Compound  Space group  Case  Theory  Remark  Result
α-cristobalite SiO2(101) slab with single (Q3) silanols at a coverage of 4.9 nm⁻²  -  surface O atom (bonded to Si, and to Sb of the adsorbate; 0.1 Å below the adsorbate-free surface's top heavy atom) beside reacted Sb(NMe2)3 (turned into C6H19N3Sb (with H from the slab, on O)), coverage 0.61 per nm²  HSE06 ΔSCF on r2SCAN+rVV10 geometries  its lab check passed, but had no case like this; other products may be lower; less sure, as electrons probably drifted into a level that the hole pulls down  core-level O 1s binding energy (from the vacuum level of the adsorbate-free surface, calibrated to one measured line) 535.57 eV; core-level O 1s binding-energy shift (relative to the substrate's own line) -2.38 eV
charge-compensated wurtzite AlN with 2.08% of the cation sites and 2.08% of the N sites vacant  -  stress-free, Al47N47 cell  DFT-PBEsol  the same calculation in r2SCAN+rVV10 missed its lab check  optical permittivity perpendicular to c 4.67; optical permittivity along c 4.81
H12Si108 model of a-Si:H with 10% H  -  one H2 molecule, at one cell's lowest site, centred 2.89 Å from the nearest atom of the undisturbed glass, closest contact H to Si 2.66 Å, at rest  r2SCAN+rVV10  a learned potential made the glass  harmonic wavenumber of the guest with the glass held still (highest mode) 4200 cm-1; harmonic wavenumber of the guest with the glass held still (2nd highest mode) 470 cm-1; harmonic wavenumber of the guest with the glass held still (3rd highest mode) 280 cm-1; harmonic wavenumber of the guest with the glass held still (4th highest mode) 220 cm-1; harmonic wavenumber of the guest with the glass held still (5th highest mode) 200 cm-1
second transition state in the aqueous cleavage of the Si-H bond of Si(GeH3)(SiH3)(OH)-H (a cluster model of SiGe) by HF2⁻  -  3 further explicit waters, etchant at 1 mol/L, associative path; at this point: Si-H breaks and H transfer  ωB97M-V/SMD//B3LYP-D4  -  Si-H Wiberg bond order (bond to the leaving group) 0.39; intrinsic atomic orbital charge on the central Si 1.02 e; intrinsic atomic orbital charge on the leaving H -0.32 e
AgLi  I41/amd  r2SCAN structure  LAK  the lattice has imaginary phonons at 295 K in one or more functionals  ballistic conductance per area (across the (001) plane) 0.740 ×10¹⁵ S/m²; ballistic conductance per area (across the (100) plane) 0.693 ×10¹⁵ S/m²; ballistic conductance per area (across the (110) plane) 0.739 ×10¹⁵ S/m²; ballistic conductance per area (across the (101) plane) 0.725 ×10¹⁵ S/m²; ballistic conductance per area (across the (111) plane) 0.709 ×10¹⁵ S/m²
gas-phase dissociative ionization e⁻ + HfEt → Hf + C2H5⁺ + 2 e⁻  -  -  r2SCAN-D4//ωB97X-D3(BJ)  not checked against measurements; an atom's spin-orbit lowering may be too small  thermochemical threshold energy at 0 K 10.90 eV
LiPt7  Fm-3m  -  r2SCAN + Boltzmann transport  this method missed its lab check  electron mean free path at 295 K, as ρλ over the phonon-limited resistivity 4.85 nm; current-weighted electron mean free path at 295 K 5.97 nm
a Si dangling bond (backed by two Si and one O) near the interface of Al2O3 on Si(001)  -  0.6 Å into the Si from interface 2, the lower (001) face of Si against Al2O3, total charge 0, reaction: Si-H → bare Si + H in a nearby bond  RPBE + transition-state theory with a kT/h prefactor  one path at one site in one model; the same calculation in HSE06 missed its lab check  log10 of the zero-point-corrected forward rate per second (at 125 °C) -18.0; log10 of the zero-point-corrected forward rate per second (at 400 °C) -5.2; log10 of the zero-point-corrected reverse rate per second (at 125 °C) 7.0; log10 of the zero-point-corrected reverse rate per second (at 400 °C) 9.6
CoCp(CO)2 adsorbed on Co/Si-terminated CoSi2(110)  -  -  detailed balance with unit sticking on optB88-vdW//rev-vdW-DF2  the same calculation in rev-vdW-DF2 missed its lab check on binding energies  log10 of the desorption rate constant in s⁻¹ (200 °C) -0.8; log10 of the desorption rate constant in s⁻¹ (300 °C) 2.5; log10 of the desorption rate constant in s⁻¹ (400 °C) 4.8
Mn substituting for Se in free-standing monolayer 2H-WSe2  -  -  DFT-HSE06  -  most stable charge with Fermi level in mid gap 0.00 e; highest stable charge 1 e; lowest stable charge -1 e
polar orthorhombic (Pca21) Hf0.5Zr0.5O2 with La on 12.5% of the cation sites and Ta on 12.5% of the cation sites  -  stress-free, one quasi-random Hf12Zr12La4Ta4O64 cell, uniform polarization reversal with the polar and spacer layers swapping roles  r2SCAN+rVV10  not checked against measurements; the polar phase is strongly distorted  energy of the reversed state relative to the start, with the dopants left in place -14.5 meV per formula unit; spontaneous polarization (half the charge switched along c) 39.6 μC/cm²
amorphous HfO2 with 6.7 OH per nm², carrying the product of MoOCl4 → MoOCl3* + Cl*  -  H2 adsorbed, 1.19 nm² cell  ωB97M-V//r2SCAN+rVV10  not checked against measurements; one patch of a glass that a learned potential made; the precursor's own reaction is doubtful; the reference surface relaxed to a lower form  molecular adsorption energy (negative if bound) -0.04 eV
monoclinic ZrO2  -  nearest-neighbor H_i–V_O pair, charge -2, spin 1/2, on the O site with 4 Zr at a mean 2.21 Å, about C1 symmetry, nucleus: Zr with 6 O at 2.08 to 2.27 Å, 3.44 Å from the atom with the most spin  DD-PBE0 on HSE06 geometries  hardly checked against measurements for such a metal; much of the isotropic part may be the PAW potential's error; the isotropic part is numerically unsure by about 3 MHz; the orbital term is left out, and may be large; the isotropic part lacks core polarization  isotropic ⁹¹Zr hyperfine coupling a -21.6 MHz
AlNi  Pm-3m  O substituting for Ni in an off-center position  r2SCAN + defect scattering theory  not checked against measurements  residual resistivity in the dilute limit 12.0 μΩ cm per at.%
Ge (Fd-3m) with Tl on 3.12% of the Ge sites (1.4×10²¹ cm⁻³)  -  periodic array of neutral dopants, at the undoped r2SCAN lattice, no spin-orbit coupling, conduction band edge taken at L  DFT-r2SCAN  not checked against measurements  dopant scattering potential for holes (rms matrix element times cell volume, between states 0.78 Å⁻¹ apart and 0.40 eV from the band edge) 140 eV Å³
dimerized 2×1 (100) surface of Si0.5Ge0.5 with one hydrogen atom chemisorbed on each dimer atom  -  band of the Ge-H stretch of GeH bonded to two Ge and Si (one mode per cell) at the reacting site after the step Si-H* + Hf(NMe2)4 → Si-Hf(NMe2)3* + HNMe2, 1.2 nm² cell  rev-vdW-DF2  one random arrangement of the alloy; the product may have lower forms  harmonic wavenumber 1929 cm-1
wz-Al0.75Sc0.25N with a cation-site Y concentration of 4.17%  -  stress-free, one quasi-random Al34Sc12Y2N48 cell  r2SCAN+rVV10  -  mean Bader charge of Al 2.49 e; mean Bader charge of Sc 1.89 e; mean Bader charge of Y 1.97 e; mean Bader charge of N -2.32 e
SiBr4 adsorbed on Ru(0001), with a full layer of H in fcc hollows  -  coverage 0.99 per nm², intact  r2SCAN+rVV10  -  deformation energy of the surface 0.00 eV; deformation energy of the adsorbate 0.00 eV; interaction energy of the deformed adsorbate and surface -0.53 eV; nonlocal dispersion term of the adsorption energy -0.43 eV; zero-point energy change on adsorption 0.01 eV; highest harmonic wavenumber of the adsorbate 491 cm-1
reaction of BCl3 with Si2H6 to form BCl2SiH3 and SiH3Cl in the gas phase  -  -  PBE0-D3(BJ)//ωB97X-D3(BJ)  not checked against measurements  reaction enthalpy at 298 K 9.0 kJ/mol
bare Mo(110) versus bare amorphous HfO2  -  initial uptake of MoCl5 after the inhibitor aniline (100 Pa; a full layer wherever it stays), precursor at 10 Pa  transition-state theory on r2SCAN+rVV10 (no better than guessing on published processes)  this method missed its lab check on sticking probabilities; first steps on ideal surfaces, not a film's selectivity; one patch of a glass that a learned potential made; this approach missed its lab check on selectivity; uptake on bare HfO2 may be too high  log10 of the uptake rate on Mo(110) over that on bare HfO2 (250 °C) 0.0
amorphous InGaZnO4 of low density (4.75 g/cm³)  -  O atom (bonded to 1 In, 1 Ga and 1 Zn; 2.98 Å from the defect) at an O vacancy holding one H (charge +1; as H on metal; the missing O was bonded to 1 In and 3 Zn; nearest metals Zn at 1.9 Å, In at 1.9 Å, Zn at 2.0 Å, Zn at 3.1 Å and Zn at 3.2 Å)  DFT-r2SCAN  such values missed their lab check; a learned potential made the glass  quadrupole coupling C_Q of ¹⁷O 4.56 MHz; field-gradient asymmetry η 0.68
the reaction CHCHCHCHCH* → CHCHCH* + C2H2* on Al/Rh-terminated RhAl(110)  -  -  r2SCAN+rVV10//rev-vdW-DF2  the same calculation in rev-vdW-DF2 missed its lab check  activation barrier from the adsorbed reactant 0.95 eV
defective α-AlF3(01-12) surface with one AlF3 added as an ad-unit  -  reaction Al(C2H5)* + F* + C2H6(g) → Al(C2H5)2* + HF(g) at the added Al atom (originally bonded to 5 F), 1.92 nm² cell  rev-vdW-DF2//r2SCAN+rVV10  not checked against measurements; a state may be metastable  reaction energy of the ligand's uptake 2.27 eV
gas-phase ion-pair formation e⁻ + HfCl2(NMe2)2 → HfCl(NMe2)2⁺ + Cl⁻ + e⁻  -  -  r2SCAN-D4//ωB97X-D3(BJ)  not checked against measurements  thermochemical threshold energy at 0 K 7.88 eV
palladium (110) surface  -  -  r2SCAN+rVV10  the slab's magnetism may be an artefact  work function 4.85 eV
dication [Ni(C5H5N)(H2O)5]²⁺ in water  -  octahedral, triplet, ligand bound by 1 ring N; ligand, in any protonation state: pyridine  B3LYP-D4/C-PCM with 12 explicit outer waters  -  mean bond length from Ni to the ligand's ring N 2.076 Å; mean bond length from Ni to water 2.119 Å; number of hydrogen bonds donated to the outer waters 10; number of hydrogen bonds accepted from the outer waters 5
slab model of the orthorhombic Pca21 Hf0.5Zr0.5O2 (101) surface (free-standing, 8 cation layers)  -  polar axis c, Hf and Zr in alternate planes, at +3% biaxial strain, bare  r2SCAN+rVV10  not checked against measurements; it may have no barrier to the lower form; only metastable  mean bond length in cation layer 1 (counted from the polarization's positive face) 2.039 Å; mean bond length in cation layer 2 (counted from the polarization's positive face) 2.131 Å; mean bond length in cation layer 3 (counted from the polarization's positive face) 2.132 Å; mean bond length in cation layer 4 (counted from the polarization's positive face) 2.127 Å; mean bond length in cation layer 5 (counted from the polarization's positive face) 2.145 Å; mean bond length in cation layer 6 (counted from the polarization's positive face) 2.153 Å
gas-phase reaction TiF3Cl → TiF3 + Cl  -  -  a collision-limit estimate on ωB97M-V//PBE0-D3(BJ)  not checked against measurements  log10 of an upper bound on the high-pressure rate constant in s⁻¹ (200 °C) -25.0; log10 of an upper bound on the high-pressure rate constant in s⁻¹ (300 °C) -17.7; log10 of an upper bound on the high-pressure rate constant in s⁻¹ (400 °C) -12.6
wz-AlN with a cation-site In concentration of 4.17%  -  stress-free, one quasi-random Al46In2N48 cell  DFT-HSE06  -  static permittivity perpendicular to c (at fixed strain) 7.87; static permittivity along c (at fixed strain) 9.28
hydrogenated amorphous silicon carbide (SiC:H) with 42% H (modelled as Si40C44H60)  -  reaction Si-Si + H2 → Si-H + H-Si of one molecule with one Si-Si bond, mean over 3 typical bonds  r2SCAN on r2SCAN+rVV10 geometries  barely checked against measurements; the glass is a bond-switching model; probably about 0.2 eV too low, to judge by coupled cluster on molecules; at some sites a higher saddle may lie on the way; at some sites the search may have missed a lower form; at some sites the molecule is no longer intact at the start  activation barrier (from the molecule's lowest state beside the bond) 2.40 eV
zincblende CdS  -  Hf_Cd center  DD-RSH-CAM + a hydrogenic model with r2SCAN's band mass  spin-orbit coupling matters here, and is left out; less sure for a partly filled d or f shell  transition level above valence band (+2/+1) 2.57 eV; transition level below conduction band (+2/+1) 0.11 eV; transition level above valence band (+1/0) 2.65 eV; transition level below conduction band (+1/0) 0.03 eV
amorphous indium gallium zinc oxide with an atomic ratio of In:Ga:Zn = 2:1:1  -  In atom (neighbours O at 2.13, 2.16, 2.28, 2.29 and 2.39 Å; nearest metal Ga at 3.21 Å; 1.94 Å from the defect) with the most spin in its sphere at an O vacancy (charge +1; the missing O was bonded to 3 In and 1 Ga; nearest metals In at 1.9 Å, In at 2.0 Å, Ga at 2.4 Å, In at 2.8 Å and Zn at 3.3 Å)  DFT-r2SCAN  a learned potential made the glass; it may ionize in a larger cell; this form is never the stable one in HSE06  net s spin on the atom (in its PAW sphere) 0.127 electrons; net p spin on the atom (in its PAW sphere) 0.061 electrons; net d spin on the atom (in its PAW sphere) 0.002 electrons